Computed values

formula	space group	system	functional	average v$_{F}$ [10⁵ m/s]
V2CSi	R-3m	+0.75% biaxial strain in the (0001) plane	PW91	2.855